Calculated properties

Formula	Symmetry	Functional	Remark	Ratio of the largest to the smallest principal lattice thermal conductivity at 300 K calculated with the HSE06 hybrid functional	Smallest eigenvalue of the HSE06 κl tensor at 300 K [W/m·K]	HSE06-BTE ⟨κl⟩ at 300 K [W/m·K]
beta-CrAsO4	-	Boltzmann equation in the hybrid HSE06	without scattering by spins	1.04	15.64	15.94
VO	Pmmn	Boltzmann equation in the hybrid HSE06	without scattering by spins	1.37	49.38	58.33
Eu2SiO4	P21/c	Boltzmann equation in the hybrid HSE06	without scattering by spins	1.5	1.19	1.44
InV3O8	P1	Boltzmann equation in the hybrid HSE06	without scattering by spins	1.58	2.72	3.60